Simulation summary

* AgPt4Pd [P4/mmm]: r2SCAN meta-GGA interband ε2 (0.5 eV) 156, interband ε2 (0.75 eV) 84, interband ε2 (1 eV) 55, interband ε2 (1.25 eV) 41, interband ε2 (1.5 eV) 33, interband ε2 (2 eV) 19
* Zn6AuTi [P4/mmm]: r2SCAN meta-GGA interband ε2 (3 eV) 18, interband ε2 (5 eV) 6.4
* Ir2La [Fd-3m]: r2SCAN meta-GGA interband ε2 (0.5 eV) 86, interband ε2 (0.75 eV) 67, interband ε2 (1 eV) 55, interband ε2 (1.25 eV) 60, interband ε2 (1.5 eV) 56, interband ε2 (2 eV) 25
* CuIr3La2As4 [P-4m2]: r2SCAN meta-GGA interband ε2 (0.5 eV) 64, interband ε2 (0.75 eV) 36, interband ε2 (1 eV) 26, interband ε2 (1.25 eV) 22, interband ε2 (1.5 eV) 16, interband ε2 (2 eV) 10
* CoFe7 [Immm]: r2SCAN meta-GGA interband ε2 (3 eV) 16, interband ε2 (5 eV) 6.0
* Al2Zn3Ag4 [P-1]: r2SCAN meta-GGA interband ε2 (3 eV) 15, interband ε2 (5 eV) 2.7
* Mn2CoSr3O9 [C2/m]: r2SCAN+U interband ε2 (0.5 eV) 7.0, interband ε2 (0.75 eV) 1.4, interband ε2 (1 eV) 0.60, interband ε2 (1.25 eV) 0.67, interband ε2 (1.5 eV) 1.2, interband ε2 (2 eV) 8.4
* Al3NiY3Si2 [P-62m]: r2SCAN meta-GGA interband ε2 (3 eV) 18, interband ε2 (5 eV) 8.3
* MnTcSrP2 [I-4m2]: r2SCAN meta-GGA interband ε2 (3 eV) 8.2, interband ε2 (5 eV) 7.6
* Au2Pd4La3 [C2/m]: r2SCAN meta-GGA interband ε2 (0.5 eV) 54, interband ε2 (0.75 eV) 30, interband ε2 (1 eV) 24, interband ε2 (1.25 eV) 19, interband ε2 (1.5 eV) 15, interband ε2 (2 eV) 14
* GaNi3Y2 [P63/mmc]: r2SCAN meta-GGA interband ε2 (3 eV) 13, interband ε2 (5 eV) 6.9
* TaAgSe3 [Cmcm]: r2SCAN meta-GGA interband ε2 (3 eV) 15, interband ε2 (5 eV) 12